Simulation summary

With DFT-PBE, we obtain for orthorhombic YScIn₄Al₂N₈ (Fmm2, no. 42) a mean separation ⟨d⟩ between yttrium and its 6 closest neighbors of 2.332 Å.